DFT results

Crystal & Space group & Case & expt. & Method & Remark & Enthalpy of formation [eV atom⁻¹] \\
\hline
Ce2S2Te & P-3m1 & - & - & DFT-PBE & - & -1.82 \\
GaB5N4P2 & Cm & - & - & rev-vdW-DF2 & - & -0.36 \\
Zn5S3Te2 & R3m & - & - & DFT (LDA) & - & -0.66 \\
In4P2AsSb & R3m & - & - & DFT (LDA) & - & -0.15 \\
CaPb2Bi2 & P-3m1 & - & - & DFT-PBEsol & - & -0.23 \\
In3AlP2Sb2 & Amm2 & - & - & PET-MAD-S 1.6 (machine-learned potential) & - & -0.28 \\
Sn2Pb3Si3 & Cm & - & - & rSCAN & doubtful: it includes the strain energy of another functional's geometry & 0.32 \\
Ca3GdRh20Sb6 & R3m & - & - & PBE+U & - & -0.19 \\
MnAlF5 & Cmcm & spins ferromagnetic & - & DFT-PBEsol & - & -2.93 \\
PtAl & R-3m & - & PtAl (P213): formation enthalpy = -47.95 kcal/mol (298 K) & TPSS & - & -0.78 \\
D03 TaW3 & - & - & - & DFT-PBEsol & - & -0.09 \\
Cu2RhCoAl4 & P4/mmm & - & - & RPBE & doubtful: it includes the strain energy of another functional's geometry & -0.50 \\
SrTi2SnO6 & P4/mmm & - & - & SevenNet-l3i5 (machine-learned potential) & - & -2.66 \\
Ta2CuAl5 & P4/mmm & - & - & PET-MAD-S 1.6 (machine-learned potential) & - & -0.26 \\
HfVN2 & P4/mmm & - & - & DFT-PBE & - & -1.32 \\
TiWO5 & Amm2 & - & - & DFT (LDA) & - & -2.85 \\